First-principles data

crystal, space group, system, functional, remark, mean electron effective mass [m_e]
C₅H₁₃Cl₃N₂Cd, #4, lattice parameters set to C₅H₁₃Cl₃N₂Zn values, HSE06+D3, -, 1.24
CH₃F, #14, -, rVV10, -, 1.07
corundum-type In₂S₃, -, -, r²SCAN, -, 0.10
C₃₈H₄₀Cl₆N₆O₂S₂, #2, -, AM05, doubtful, 1.13
Mo₂S₂SeTe₅W₂, #8, +3% biaxial (001) strain at constant perpendicular cell length, r2SCAN+D3(BJ), doubtful, 0.55
In3GaV4O16, C2, -, PBEsol, doubtful, 2.24
CdO₆Pb₂Se, #225, -, PBEsol, -, 0.31
CuGaSTe, #9, -, WC, -, 0.07